Formula & Space group & Theory & Electron effective mass [m_e] \\
\hline
C$_{14}$H$_{26}$Cl$_{4}$Hg$_{2}$N$_{2}$O$_{4}$P$_{2}$S$_{2}$ & P$\bar{1}$, #2 & r²SCAN+rVV10 & 2.10 \\
C11H19N3O3 & P1 & r²SCAN+rVV10 & 5.20 \\